Computed values

HSE06 without spin-orbit coupling, averaged at 300 K, over all directions run on ZrOTe (P4/nmm, #129), carriers: holes finished: direction-averaged hole mass m_h* from HSE06 without SOC = 0.43 m_e